| Compound | Symmetry | Theory | Theoretical density [g cm⁻³] | E_compound − E_competing phases [meV per atom] | Cohesive energy of the solid [eV per atom] |
|---|---|---|---|---|---|
| NbRhF8 | P-1 | r2SCAN+rVV10 | 3.79 | 37 | 4.68 |